Calculated properties

Formula; Space group; Functional; Electron density of states mass [m_e]; Effective density of conduction states at 300 K [per cm³]; Distance to the next conduction band [eV]; Hole mass [m_e]; Hole density of states mass [m_e]; Effective density of valence states at 300 K [per cm³]
RbCaBr2F; P4/mmm; r²SCAN+rVV10; 0.37; 5.7e+18; 0.33; 1.8; 2.8; 1.2e+20